DFT results

formula & space group & theory & photon energy at which the direct absorption coefficient reaches 1 μm⁻¹ [eV] & computed absorption threshold measured from the band-gap energy [eV] & photon energy at which the direct absorption coefficient reaches 10 μm⁻¹ [eV] & α at 589 nm (direct transitions only) [per μm] & ideal solar cell efficiency for a 0.5 μm thick absorber with direct absorption only [%] \\
\hline
Na₂CaCoO₄ & I4̄, No. 82 & r2SCAN+U shifted to the HSE06 gap & 2.91 & 0.04 & 3.31 & 0.00 & 5.0 \\
Zn₃(PO₄)₂·8H₂O & C2/m, No. 12 & r2SCAN+rVV10 shifted to the HSE06 gap & 7.30 & 1.11 & 8.28 & 0.00 & 0.0 \\
RbBiIF3 & C2/m & r2SCAN shifted to the HSE06 gap & 4.10 & 0.10 & 4.31 & 0.00 & 0.0 \\
KSrYCl₆ & P3̄1c, No. 163 & r2SCAN+rVV10 shifted to the HSE06 gap & 6.78 & 0.11 & 6.86 & 0.00 & 0.0 \\